formula; space group; case; theory; result
cesium lithium tantalum oxide (CsLiTa2O6); P4/mmm, no. 123; using the RbLiTa2O6 cell parameters; GGA-PBEsol; "mean nearest-neighbor separation 2.150 Å; Cs-site bond length averaged over the 12 nearest neighbours 2.849 Å"
Sc4Co7Ge6; Im-3m; +1.6% uniaxial strain along [111], other dimensions held; GGA-PBEsol; DOS near E_F (about ±0.4 eV) 0.601 states/eV per atom